First-principles data

Q: What does HSE06 on r2SCAN+rVV10 geometries give for La-doped, O-deficient tetragonal Hf0.5Zr0.5O2 (P42/nmc) with La on 6.25% of cation sites and compensating vacancies on 1.56% of O sites (clamped to the polar phase's (001) plane at -3% biaxial strain, in its own lowest orientation, one quasi-random Hf15Zr15La2O63 cell) (remark: not checked against measurements; the tetragonal cell is distorted, and is tetragonal only on average)?
A: The ΔE_HOMO relative to the polar Pca2_1 film, aligned at the anions is -0.13 eV and the conduction band minimum relative to that of the polar Pca21 film (aligned at the anions) is 0.25 eV.

Q: What does HSE06 on r2SCAN+rVV10 geometries give for Sc-doped, O-deficient tetragonal Hf0.5Zr0.5O2 (P42/nmc) with Sc on 6.25% of cation sites and compensating vacancies on 1.56% of O sites (clamped to the polar phase's (111) plane at +3% biaxial strain, in its own lowest orientation, one quasi-random Hf15Zr15Sc2O63 cell) (remark: not checked against measurements; the tetragonal cell is distorted, and is tetragonal only on average)?
A: The ΔE_HOMO relative to the polar Pca2_1 film, aligned at the anions is -0.07 eV and the conduction band minimum relative to that of the polar Pca21 film (aligned at the anions) is 0.34 eV.

Task: estimate the HSE06 on r2SCAN+rVV10 geometries result for polar orthorhombic (Pca21) ZrO2 with Ti on 6.25% of the cation sites (clamped to the polar phase's (001) plane at +1% biaxial strain, in its own lowest orientation, one quasi-random Zr30Ti2O64 cell) (remark: not checked against measurements).
Answer: ΔE_HOMO relative to the polar Pca2_1 film, aligned at the anions -0.01 eV and conduction band minimum relative to that of the polar Pca21 film (aligned at the anions) 0.00 eV

Task: estimate the HSE06 on r2SCAN+rVV10 geometries result for Ba-doped monoclinic HfO2 (P21/c) with Ba on 3.12% of cation sites and charge-compensating vacancies on 1.56% of O sites (clamped to the polar phase's (111) plane at +2% biaxial strain, in its own lowest orientation, one quasi-random Hf31BaO63 cell) (remark: not checked against measurements).
Answer: ΔE_HOMO relative to the polar Pca2_1 film, aligned at the anions -0.02 eV and conduction band minimum relative to that of the polar Pca21 film (aligned at the anions) -0.04 eV